## orthorhombic Rb4CdSbCl3 [Pmn2_1]
a calculation of effective masses (r²SCAN on HSE06's structure, without spin-orbit coupling) results
r2SCAN mean effective mass m* of the heavier carrier type: 0.29 m₀

## trigonal CuMg4AsS3 [P3m1]
a calculation of effective masses (r²SCAN on HSE06's structure, without spin-orbit coupling) results
r2SCAN mean effective mass m* of the heavier carrier type: 0.33 m₀